r2SCAN gives the YAu4Sn(110) surface (space group P4/mmm) (d_slab = 10.3 Å) a mean distance to the nearest neighbour of 2.952 Å, a distance between the film's outermost nuclei of 8.019 Å and a shortest distance between two atoms of 2.924 Å.

rVV10 predicts that a phosphorus-on-sulfur substitution (PS) (site 1 of 2) in SnPt3S4Se4 (space group P-3m1) (1 in every 16 substituted) has a substitution energy of 0.42 eV.

PET-OMat-S (machine-learned potential) gives Co4Al3Ga5 (space group P-43m) a transverse speed of sound in a polycrystal of 2.449 km/s and an elastic Debye temperature of 331.6 K.

r2SCAN gives the TaMoNiAl(110) surface (space group F-43m) (d_slab = 8.7 Å) a surface energy of 2.29 J/m2.

LDA predicts that In2ZrTiF10 (space group Cm) (remark: doubtful: it includes the strain energy of another functional's geometry) has a formation energy of -3.23 eV/atom.

r2SCAN predicts that the Ti2CoGa(110) surface (space group P4/mmm) (d_slab = 5.9 Å) has a density of states within about 0.2 eV of the Fermi level of 0.762 states/eV per atom.

OFR2 gives Fe3Al2Si (space group P-3m1) a density of states within about 0.4 eV of the Fermi level of 0.880 states/eV per atom, a spin polarisation near the Fermi level of -37.54 % and a largest spin moment on one atom of 0.396 μB.

r2SCAN predicts that a slab cut parallel to the (100) plane of SrMg2PtGa (≈9 Å thick, Ga → In substitution at the outermost Ga sites) has a density of states within about 0.2 eV of the Fermi level of 0.548 states/eV per atom.